Simulation summary

r2SCAN meta-GGA predicts that Ni at the Si position in trimolybdenum silicide in Pm-3n, #223 (remark: not checked against measurements) has a formation energy relative to the most stable Ni site in the extreme Mo-rich limit, where a native defect has zero formation energy of 0.00 eV, a formation energy relative to the most stable Ni site in the extreme Si-rich limit, where a native defect has zero formation energy of 1.32 eV and a formation energy relative to the most stable Ni site, at the midpoint of the chemical potential range of 0.00 eV. DFT (PBEsol) predicts that Ni at the Nb position in niobium trialuminide in I4/mmm, #139 (D022 structure) (remark: not checked against measurements) has a formation energy relative to the most stable Ni site in the extreme Al-rich limit, where a native defect has zero formation energy of 0.00 eV, a formation energy relative to the most stable Ni site in the extreme Nb-rich limit, where a native defect has zero formation energy of 2.37 eV and a formation energy relative to the most stable Ni site, at the midpoint of the chemical potential range of 0.32 eV. RPBE gives Ni on Al's site in Ru2Al3 in I4/mmm (the 4e Al site) (remark: not checked against measurements; it's magnetic in only some functionals) a formation energy relative to the most stable Ni site in the extreme Ru-rich limit, where a native defect has zero formation energy of 0.00 eV, a formation energy relative to the most stable Ni site in the extreme Al-rich limit, where a native defect has zero formation energy of 2.61 eV and a formation energy relative to the most stable Ni site, at the midpoint of the chemical potential range of 0.87 eV.